{"formula": "Ge diffusion along the Σ5 (210)[001] symmetric tilt grain boundary in fcc Al", "xc": "r²SCAN", "remark": "this method missed its lab check", "Em(Ge_Al–V_Al) along [001] [eV]": 0.49, "Em(Ge_Al–V_Al) along [12̄0] [eV]": 0.59, "Ge interstitial(cy) migration barrier along [001] [eV]": 0.44, "Ge interstitial(cy) migration barrier along [12̄0] [eV]": 0.76}
{"formula": "gaseous AsPhCl2", "case": "name: dichloro(phenyl)arsine", "xc": "binary-encounter-Bethe (BEB) theory on Hartree-Fock orbitals with an ωB97M-V threshold", "remark": "not checked against measurements", "total electron impact ionisation cross-section at 70 eV [Å²]": 21.5, "total electron impact ionisation cross-section at 100 eV [Å²]": 20.7, "total electron impact ionisation cross-section at 200 eV [Å²]": 16.2, "total electron impact ionisation cross-section at 500 eV [Å²]": 9.35, "total electron impact ionisation cross-section at 1000 eV [Å²]": 5.64}
{"formula": "a-Ga-Zn-O (cation ratio Ga:Zn = 1:1)", "case": "Zn atom (neighbours O at 1.92, 1.95 and 1.96 Å; H at 1.63 Å; nearest metal Zn at 2.99 Å; 1.63 Å from the defect) at an O vacancy holding two H (charge +2; as one H on metal and a hydroxyl; the missing O was bonded to 2 Ga and 1 Zn; nearest metals Ga at 1.7 Å, Ga at 2.1 Å, Zn at 2.2 Å, Zn at 3.3 Å and Zn at 3.5 Å)", "xc": "LAK on r²SCAN geometries", "remark": "such values missed their lab check; a learned potential made the glass", "C_Q (e²qQ/h) of ⁶⁷Zn [MHz]": 19.7, "quadrupole asymmetry parameter η": 0.70}
{"formula": "the reaction SiHF3* → SiHF2* + F* on Rh(211)", "xc": "optB88-vdW//rev-vdW-DF2", "remark": "the same calculation in rev-vdW-DF2 missed its lab check; it probably has a faster way to split; DFT didn't follow the whole path", "reaction barrier measured from the adsorbed reactant [eV]": 0.66, "Ea,app (from the gas-phase reactant) [eV]": 0.36}
{"formula": "amorphous InGaZnO4", "case": "Zn atom (bonded to 4 O; 3.61 Å from the defect) at an O vacancy (charge +2; the missing O was bonded to 1 In and 2 Ga; nearest metals Ga at 1.9 Å, Ga at 2.2 Å, In at 2.3 Å, Zn at 2.8 Å and Zn at 2.9 Å)", "xc": "HSE06 on r²SCAN geometries", "remark": "such values missed their lab check; a learned potential made the glass", "C_Q (e²qQ/h) of ⁶⁷Zn [MHz]": 23.9}
{"formula": "Me-amd adsorbed on Cu(111)", "case": "Me-amd: N,N'-dimethylacetamidinate", "xc": "rev-vdW-DF2", "net charge of the adsorbed species by Bader analysis [e]": -0.45, "adsorption-induced work function shift Δφ for a surface area of 0.9 nm² per adsorbate [eV]": -1.17, "maximum harmonic vibrational wavenumber of the adsorbate [cm-1]": 3062}
{"formula": "TaRuTe4", "sg": "Pmn21", "case": "r2SCAN structure, axes a < b < c", "xc": "HSE06 + Boltzmann transport with a constant relaxation time", "remark": "the same calculation in r2SCAN missed its lab check on Hall coefficients for a constant mean free path; without dispersion, so weakly bound layers or chains may lie too far apart; a component's sign depends on the scattering that is assumed; so anisotropic that a polycrystal's value can lie far from the mean", "ordinary Hall coefficient for B ∥ a and ωcτ ≪ 1 at 295 K (RH < 0 for electrons) [×10⁻¹⁰ m³/C]": 86.6, "ordinary Hall coefficient for B ∥ b and ωcτ ≪ 1 at 295 K (RH < 0 for electrons) [×10⁻¹⁰ m³/C]": 7.25, "ordinary Hall resistivity per unit field ρH/B at 295 K for weak B along c (negative for electron-like conduction) [×10⁻¹⁰ m³/C]": -8.75, "ordinary RH at 295 K (low-field limit, directional average, negative if electron-like) [×10⁻¹⁰ m³/C]": 28.4}
{"formula": "HCl adsorbed on fluorinated hexagonal La2O3(0001), with 15.0 F per nm²", "case": "coverage 0.83 per nm², intact", "xc": "r²SCAN+rVV10", "remark": "one of several forms of this termination; the surface is metastable, as it has a lower form; at best metastable, as a reacted form is lower in r2SCAN+rVV10", "shortest bond from adsorbate Cl to surface La [Å]": 3.17, "length of the shortest Cl-H···F H-bond, measured from the adsorbate H atom to the acceptor [Å]": 1.82, "largest change in Cl-H bond length on adsorption [Å]": 0.025}
{"formula": "Mg adatom on a free-standing 1T-PtSe₂ monolayer containing a single top-layer Se vacancy", "xc": "RPBE on r²SCAN+rVV10 geometries", "remark": "not checked against measurements; assumes that the spin changes freely; leaving the opening costs more", "energy barrier for penetration through the sheet from above, measured from the landing site [eV]": 1.09, "ΔE‡ for upward passage through the sheet, relative to the landing site on the lower face [eV]": 0.86}
{"formula": "reaction H2* → 2 H* on Mo(110) precovered with 1.1 PhEt per nm²", "case": "1.75 nm² cell, PhEt: ethylbenzene", "xc": "RPBE//rev-vdW-DF2", "remark": "the clean surface's cell may differ in width", "difference in gas-referenced transition-state energy between the covered and clean surfaces (covered − clean) [eV]": 0.03}
{"formula": "cubic PtAl", "sg": "P2₁3, #198", "case": "Al interstitial (Alᵢ)", "xc": "r²SCAN", "remark": "not checked against measurements; its lowest form is Al on Pt's site plus Pt interstitial", "effective E_f of the defect in stoichiometric material at 300 °C [eV]": 4.68, "binding energy of the complex (isolated defects minus complex) for Al on Pt's site and Pt interstitial [eV]": 1.89}
{"formula": "a-In-Ga-O (cation ratio In:Ga = 1:5)", "case": "Ga atom (neighbours O at 1.94, 1.94, 1.98, 1.98 and 2.00 Å; nearest metal Ga at 2.91 Å; 2.5 Å from the defect) at an O vacancy (charge +2; the missing O was bonded to 3 Ga; nearest metals Ga at 2.0 Å, Ga at 2.1 Å, Ga at 2.5 Å, In at 3.0 Å and Ga at 3.3 Å)", "xc": "r²SCAN", "remark": "not checked against measurements; a learned potential made the glass; without the cell's charged background, about 0.2 eV higher per unit of positive charge; with the core hole its sign may differ", "Ga 1s XPS binding energy shift (initial-state approximation) referenced to the mean of all Ga sites in the defect-free film [eV]": 0.77, "initial-state Ga 1s core-level binding energy shift relative to the same atom in the defect-free structure [eV]": 0.42}
{"formula": "incoming H atom adsorbed on Ir(111) with 16.5 Si per nm² already on the surface", "case": "slab cell with a surface area of 1.03 nm²", "xc": "r²SCAN+rVV10//rev-vdW-DF2", "remark": "the same calculation in rev-vdW-DF2 missed its lab check on clean surfaces; the layer has a lower arrangement that the search missed; the layer is metastable", "ΔE_form, H₂(g) reference [eV]": -0.70, "shift in adsorption energy vs. the clean surface (positive if weaker) [eV]": -0.08}
{"formula": "amorphous In₂O₃", "case": "O atom (bonded to 3 In; 3.04 Å from the defect) at interstitial H (charge -1; as a hydroxyl; nearest metals In at 2.6 Å, In at 2.7 Å, In at 3.0 Å, In at 3.2 Å and In at 3.2 Å)", "xc": "r²SCAN", "remark": "such values missed their lab check; a learned potential made the glass; it may ionize in a larger cell; metals trap two of the electrons, and in HSE06 such forms are almost never as stable as charge +1; includes a lasting rearrangement of the glass", "¹⁷O quadrupole coupling constant (C_Q) [MHz]": 4.06, "quadrupole asymmetry parameter η": 0.06}
{"formula": "the aqueous cleavage of the Ga-N bond of GaCl2(H2O)-NH2 (a cluster model of GaN) by acid hydrolysis with H3O⁺", "case": "3 further explicit waters, etchant at 1 mol/L, hydrolysis", "xc": "r²SCAN-D4/SMD//B3LYP-D4", "remark": "this method missed its lab check; includes the metal's uptake of water; the metal may hold too few waters", "relative Gibbs energy of the pre-reactive complex (25 °C, separated reactants as zero) [kJ mol⁻¹]": 13.0, "Gibbs energy of the transition state relative to the separated reactants (Ga-N breaks and H transfer, 25 °C) [kJ/mol]": 57.3, "Gibbs free energy of the product complex relative to the separated reactants at 25 °C [kJ mol⁻¹]": -4.0}
{"formula": "Hf₀.₅Zr₀.₅O₂ (polar orthorhombic Pca2₁) doped with Sm on 12.5% of the cation sublattice and charge-balanced by vacancies on 3.12% of O sites", "case": "fully relaxed, single Hf₁₄Zr₁₄Sm₄O₆₂ SQS", "xc": "r²SCAN", "remark": "not checked against measurements; the polar phase is strongly distorted", "a-axis lattice constant [Å]": 5.249, "lattice constant b [Å]": 5.120, "cell length c [Å]": 5.159}
{"formula": "bare W(110)", "case": "reaction HfCp2Me2 → Hf(C5H5)2Me* + Me* (HfCp2Me2 = bis(cyclopentadienyl)dimethylhafnium) at a full inhibitor layer of ethanol (bound by EtOH → C2H5O* + ½ H2; 6.7 per nm²), less one molecule per cell,, 1.48 nm² cell, gas at 10 Pa", "xc": "transition-state theory on r²SCAN+rVV10", "remark": "not checked against measurements; a product has no bond to the surface, and might desorb; an unconfirmed saddle; the product can fall back, so it assumes a further step that takes 1 s; the reference layer relaxed to a lower form; with estimated vibrations", "log10 of the net rate per site in s⁻¹ at 150 °C, for this reaction in the absence of competing ones": -22.5, "log10 of the net rate per site in s⁻¹ at 250 °C, for this reaction in the absence of competing ones": -19.5, "log10 of the net rate per site in s⁻¹ at 350 °C, for this reaction in the absence of competing ones": -18.9}
{"formula": "a-InGaZnO (In:Ga:Zn = 2:1:1)", "case": "O atom (bonded to 3 In and 1 Zn at 2.01 to 2.13 Å), defect-free quenched configuration #2", "xc": "HSE06 on r²SCAN geometries", "remark": "such values missed their lab check; a learned potential made the glass", "¹⁷O quadrupole coupling constant (C_Q) [MHz]": -1.63}
{"formula": "one He atom on free-standing monolayer 1H-WS2 with one S vacancy in the upper face", "xc": "rev-vdW-DF2 on r²SCAN+rVV10 geometries", "remark": "r2SCAN+rVV10 missed its lab check on the few such cases measured; partly strain, at r2SCAN+rVV10's lattice constant", "transition-state energy ETS for crossing the membrane, relative to the free gas [eV]": 5.63, "barrier to pass through the sheet from its physisorption well on the upper side [eV]": 5.66}
{"formula": "STHs (O-O peroxide defect, q = +2) in a-In-Ga-O (In/Ga = 1/1)", "xc": "HISS", "remark": "a learned potential made the glass; not checked against measurements, and a related check on crystals missed", "inter-site SD of the +2/0 charge transition level (CTL) for sites at the top of the VB [eV]": 0.29, "σ[ε(+2/0) − Ev] across sites at the VBM [eV]": 0.23}
{"formula": "(001)-oriented orthorhombic rhodium monosilicide surface", "sg": "Pnma, #62", "case": "outer planes as cut: Rh/Si/Si/Rh at depths of 0.0/0.9/1.7/2.6 Å, axes: 5.6 × 3.1 × 6.4 Å", "xc": "RPBE//rev-vdW-DF2", "remark": "not checked against measurements", "specific surface energy [J m-2]": 2.2}
{"formula": "gas-phase dissociative electron attachment e⁻ + AlMe2(hfac) → AlMe2 + hfac⁻", "case": "hfac: hexafluoroacetylacetonato", "xc": "r²SCAN-D4//ωB97X-D3(BJ)", "remark": "not checked against measurements", "Eth (thermochemical, 0 K) [eV]": 1.87}
{"formula": "Ru(0001)-(2×2) with 0.25 ML of O in hcp sites", "case": "C atom (in C4H12N2Si; bonded to 3 H and N; C-N 1.46 Å; one of 2 alike) of reacted SiH2(NMe2)2 (split into C4H12N2Si (on O and Ru) and 2 × H (on Ru)), θ = 0.99 nm⁻²", "xc": "r²SCAN ΔSCF on r²SCAN+rVV10 geometries", "remark": "not checked against measurements; other products may be lower", "initial-state part of the C 1s shift (relative to C bonded to 3 H and N in gaseous SiH2(NMe2)2, after adding the adsorbate-free surface's work function) [eV]": 0.78}
{"formula": "alpha-quartz silicon(IV) oxide", "sg": "P3₂21, #154", "case": "defect pair of N replacing O and Mg replacing Si (NO–MgSi), charge +2, spin 1/2, about C1 symmetry, nucleus: N with 2 O at 1.31 to 1.47 Å, part of the defect and with the most spin", "xc": "DD-PBE0 on HSE06 geometries", "isotropic hyperfine parameter A_iso of ¹⁴N [MHz]": 51.2, "¹⁴N anisotropic hyperfine constant b (A∥ = a + 2b) [MHz]": 48.5, "¹⁴N nuclear quadrupole coupling constant [MHz]": 5.83, "N↑ − N↓ in the atom's Voronoi cell [electrons]": 0.796}